Simulation summary

With ωB97M-V//ωB97X-D3(BJ), we obtain for gaseous MnCp(CO)(PH3) (name: carbonyl(cyclopentadienyl)(phosphine)manganese) (remark: not checked against measurements; a ground state's spin is unsure; spin-contaminated) a vertical electron affinity of 0.14 eV. Calculations on gaseous Fe(CO)3(PF3) (name: tricarbonyl(trifluorophosphine)iron) with PBE0-D3(BJ)//ωB97X-D3(BJ) (remark: not checked against measurements; the double hybrid and the other functionals disagree; a ground state's spin is unsure) yield a vertical electron affinity of 1.64 eV. With r²SCAN-D4//ωB97X-D3(BJ), we obtain for gaseous V(NtBu)H3 (name: (tert-butylimido)trihydridovanadium) (remark: not checked against measurements) a vertical electron affinity of 0.85 eV, an adiabatic electron affinity of 1.51 eV and an anion vertical detachment energy of 1.89 eV. With ωB97M-V//ωB97X-D3(BJ), we obtain for gaseous WCl5(thf) (name: pentachloro(tetrahydrofuran)tungsten) (remark: not checked against measurements) a vertical electron affinity of 3.01 eV.